- ClCsF6 (R-3m): r2SCAN (remark: doubtful) conduction-band effective mass 2.34 m_e
- GePb2SSn2Te4 (Imm2): PBEsol (remark: doubtful) conduction-band effective mass 0.20 m_e
- S5SnTeW2 (Cm): MS-PBEl conduction-band effective mass 1.39 m_e
- GeBi2S4 (R-3m), sheet, 2 layers: rVV10 conduction-band effective mass 0.16 m_e